Calculated properties

Within hybrid DFT (HSE06), intermetallic Ti$_{2}$IrAg in P4/mmm (on the lattice of Sc2IrAg) (remark: without LO-TO splitting) is found to have a highest zone-center phonon of 246 cm-1.
Within HSE06+D3(BJ), MgBiSbF12 in P1 (+3% biaxial strain in the (001) plane, other dimensions held) (remark: without LO-TO splitting) is found to have a highest zone-center phonon of 706 cm-1.
Within HSE06+D3(BJ), In$_{3}$GaSe$_{3}$S in Cm (+0.5% uniaxial strain along [001]) (remark: without LO-TO splitting) is found to have a highest zone-center phonon of 297 cm-1.
Within optPBE-vdW, KLaO$_{2}$ (potassium lanthanum oxide) in P6$_{3}$/mmc (remark: without LO-TO splitting) is found to have a highest zone-center phonon of 430 cm-1.
Within PET-OMat-S+D3(BJ) (machine-learned potential), MgCd2HgS4 in Amm2 (remark: without LO-TO splitting) is found to have a highest zone-center phonon of 334 cm-1.
Within DFT (PBEsol), Pb$_{6}$S$_{5}$Se in C2/m (remark: without LO-TO splitting) is found to have a highest zone-center phonon of 220 cm-1.
AgF$_{2}$ (silver fluoride) in P2$_{1}$/c (+0.5% biaxial strain in the (001) plane) was studied in DFT (r2SCAN) (remark: without LO-TO splitting), where its highest zone-center phonon equals 477 cm-1.
InAl$_{2}$GaBAs$_{5}$ in Cm (+2% biaxial strain in the (001) plane) was studied in DFT (PBEsol) (remark: without LO-TO splitting), where its highest zone-center phonon equals 580 cm-1.
Within DFT (r2SCAN), KYSTe in R3m (remark: without LO-TO splitting) is found to have a highest zone-center phonon of 239 cm-1.
intermetallic HfLiZn in P$\bar{6}$m2 was studied in PET-OMat-S (machine-learned potential) (remark: without LO-TO splitting), where its highest zone-center phonon equals 413 cm-1.
Within hybrid DFT (HSE06), MgZn$_{3}$Se$_{3}$Te in P3m1 (+1% biaxial strain in the (11-20) plane) (remark: without LO-TO splitting) is found to have a highest zone-center phonon of 298 cm-1.
intermetallic IrPtAl$_{2}$ in Cmme was studied in BEEF-vdW (remark: without LO-TO splitting), where its highest zone-center phonon equals 402 cm-1.
Within hybrid DFT (HSE06), TiNi2In in Fm-3m (remark: without LO-TO splitting) is found to have a highest zone-center phonon of 223 cm-1.
In$_{5}$GaAs$_{3}$PSb$_{2}$ in P1 was studied in PET-MAD-S 1.6 (machine-learned potential) (remark: without LO-TO splitting), where its highest zone-center phonon equals 302 cm-1.
Within PET-OMat-S (machine-learned potential), HfCo3Zn2 in P4/mmm (on the lattice of VCo3Zn2) (remark: without LO-TO splitting) is found to have a highest zone-center phonon of 279 cm-1.
Al2B2P3As in P3m1 (+1.5% shear strain between [0001] and [11-20]) was studied in DFT (r2SCAN) (remark: without LO-TO splitting), where its highest zone-center phonon equals 730 cm-1.